Calculated properties

Within r2SCAN meta-GGA, the (001) monoclinic Co4Sc3Cr2V3O16 surface [P21] is found to have a specific surface energy of 1.30 J/m2.